| Formula | Symmetry | Case | Functional | Remark | Isotropic part of the ¹⁹⁷Au hyperfine tensor [MHz] | ¹⁹⁷Au anisotropic hyperfine coupling b (A∥ = a + 2b) [MHz] |
|---|---|---|---|---|---|---|
| 4H-SiC | P6₃mc, No. 186 | Au_Si, 4H polytype, charge -2, spin 1/2, on the hexagonal site of Si, about Cs symmetry, nucleus: Au with 4 C at 2.14 to 2.17 Å, part of the defect and with the most spin | PBEsol on HSE06 geometries | transition-metal guests' couplings missed their lab check; the orbital term is left out, and may be large | -29.9 | 18.9 |